## ordered Sn$_{0.375}$Si$_{0.125}$Ge$_{0.5}$ [R3m]
vdW-DF-cx results
DOS near E$_{F}$ (about ±0.2 eV): 0.135 states/eV per atom